Simulation summary

compound & system & method & remark & result \\
\hline
the gas-phase dissociative electron attachment e⁻ + SbOBr3 → SbBr3⁻ + O & - & B2GP-PLYP-D3(BJ)//ωB97X-D3(BJ) & not checked against measurements & 0 K thermochemical limit for the reaction 0.38 eV \\
rutile TiO2 & (100) film strained 25% of the way to the lattice of MoO2, space group C2 & DFT-PBEsol & not checked against measurements; its symmetry isn't settled & minimum Γ-point optical phonon wavenumber (24-atom cell, without LO/TO splitting) 11 cm⁻¹; frequency of the highest zone-center optical mode (24 atoms per cell, no LO/TO splitting) 794 cm⁻¹ \\
Ti in place of one Rh atom in the top plane of the Rh(110) surface & - & RPBE on rescaled rev-vdW-DF2 geometries & the same calculation in rev-vdW-DF2 missed its lab check on pure metals & substitutional formation energy E$_{form}$ (Ti supplied by solid titanium, Rh removed to solid rhodium) -2.26 eV; energy change on moving the impurity to this site from an equivalent site 5.2 Å below the surface 0.17 eV \\
gas-phase ion-pair formation e⁻ + AsCl2(SMe) → AsCl2⁺ + SMe⁻ + e⁻ & - & r2SCAN-D4//ωB97X-D3(BJ) & not checked against measurements & 0 K thermochemical limit for the reaction 9.38 eV \\
the gas-phase reaction Mo(NtBu)2Br2 → Mo(NtBu)2Br + Br & - & a collision-limit estimate on r2SCAN-D4//PBE0-D3(BJ) & not checked against measurements & common logarithm of an upper bound on the high-pressure-limit rate constant in s⁻¹ at 200 °C -22.2; common logarithm of an upper bound on the high-pressure-limit rate constant in s⁻¹ at 300 °C -15.3; common logarithm of an upper bound on the high-pressure-limit rate constant in s⁻¹ at 400 °C -10.4 \\
amorphous Ta2O5 with 4.7 OH per nm² & reaction O-H* + Hf(NEtMe)4 → O-Hf(NEtMe)3* + HNEtMe (Hf(NEtMe)4 = tetrakis(ethylmethylamido)hafnium), 1.27 nm² cell, gas at 10 Pa & transition-state theory on r2SCAN+rVV10 & not checked against measurements; an upper limit; one patch of a glass that a learned potential made; the slab has a lower form & k$_B$ T² d ln k$_{des}$/dT for the gaseous product at 250 °C 0.90 eV; log10(A$_{des}$ / s⁻¹) for the gaseous product at 250 °C 18.3; log10 of the rate coefficient for desorption of the gaseous product in s⁻¹ at 250 °C 9.6 \\
polar orthorhombic (Pca2_1) ZrO$_2$, Gd on 3.12% of cation sites, Ga on 3.12% of cation sites, compensating O vacancies on 1.56% of O sites & zero stress, single Zr$_{30}$GdGaO$_{63}$ SQS, single domain, axis 1 ∥ long axis, axis 3 ∥ P (fluorite reference) & DFT (LDA) & not checked against measurements & piezoelectric constant e$_{33}$ -1.37 C m⁻²; piezoelectric constant e$_{31}$ -0.09 C m⁻²; piezoelectric constant e$_{32}$ -1.49 C m⁻²; piezoelectric constant e$_{15}$ 0.07 C m⁻²; piezoelectric constant e$_{24}$ 0.97 C m⁻² \\
perovskite-structured CaTiO$_3$ & (001)-oriented film under +1% epitaxial strain, P1 symmetry, pseudocubic axes a ≤ b, monodomain at 0 K and fixed strain & r2SCAN+rVV10 with PBEsol's Born charges and ε∞ & this method missed its lab check; functionals disagree on how polar it is; the cell is polar, so this may be a frozen ferroelectric's response; r2SCAN+rVV10 overestimates undoped CaTiO3's permittivity & average total (electronic + ionic) dielectric constant 230; out-of-plane ε(0) 160; static dielectric constant along a 225; ε$_b$(0) 304; static ε$_r$ along c 160 \\
the gas-phase dissociative electron attachment e⁻ + HfI4 → HfI3⁻ + I & - & ωB97M-V//ωB97X-D3(BJ) & not checked against measurements; a ground state's spin is unsure; spin-contaminated & 0 K thermochemical limit for the reaction 2.06 eV \\
the gas-phase dissociative ionization e⁻ + CHBrI → CHBr + I⁺ + 2 e⁻ & - & r2SCAN-D4//ωB97X-D3(BJ) & not checked against measurements; a ground state's spin is unsure & 0 K thermochemical limit for the reaction 12.91 eV \\
H-adsorbed Ni(100) (θ = 16.7 H/nm², initially adsorbate-free surface) & removal of one surface atom as Ni(g), surface unit cell of 0.96 nm² & RPBE//r2SCAN+rVV10 & not checked against measurements; an upper bound; its electronic state is in doubt & removal energy of the most easily removed site found, with surface species providing any ligands 4.70 eV \\
Si(nPr)(OMe)3 adsorbed on bare TiN(100) & 0.56 intact molecules per nm² & vdW-DF2 & - & d$_{min}$(O_ads-Ti_surf) 2.11 Å \\
the gas-phase ion-pair formation e⁻ + BH2(OH) → BH2⁺ + OH⁻ + e⁻ & - & CCSD(T)//ωB97X-D3(BJ) & not checked against measurements & 0 K thermochemical limit for the reaction 12.91 eV \\
ligand redistribution PtCl2(CO)2(g) + SiH2Cl2(g) → PtHCl(CO)2(g) + SiHCl3(g) & - & transition-state theory with Eckart tunneling on ωB97M-V//ωB97X-D3(BJ) & not checked against measurements & log₁₀[k$_∞$(100 °C)/(cm³ molec⁻¹ s⁻¹)] -30.1; log₁₀[k$_∞$(200 °C)/(cm³ molec⁻¹ s⁻¹)] -27.0; log₁₀[k$_∞$(300 °C)/(cm³ molec⁻¹ s⁻¹)] -24.9; log₁₀[k$_∞$(400 °C)/(cm³ molec⁻¹ s⁻¹)] -23.4 \\
the aqueous equilibrium [Sc(H2O)7]³⁺ + NH2OH ⇌ [Sc(NH2OH)(H2O)6]³⁺ + H2O & ligand, in any protonation state: hydroxylamine & ωB97M-V/C-PCM//B3LYP-D4 with no outer waters & the same calculation in ωB97M-V/SMD missed its lab check & decadic logarithm of the complexation constant at 25 °C 6.7 \\
Ga$_2$O$_3$ with an amorphous structure & Ga atom (bonded to 5 O; 3.37 Å from the defect) at an O vacancy holding one H (charge +1; as H on metal; the missing O was bonded to 3 Ga; nearest metals Ga at 1.7 Å, Ga at 2.5 Å, Ga at 2.6 Å, Ga at 3.6 Å and Ga at 3.6 Å) & HSE06 on r2SCAN geometries & such values missed their lab check; a learned potential made the glass; includes a lasting rearrangement of the glass & ⁷¹Ga quadrupole coupling constant (C_Q) -11.8 MHz \\